Simulation summary

## ReAl2Si [P42nm]
r2SCAN+rVV10 results
calculated E_g (direct): 0.33 eV

## Ta2RuAu [P4/nmm]
GGA-PBEsol results
calculated VBM–CBM gap: 0.00 eV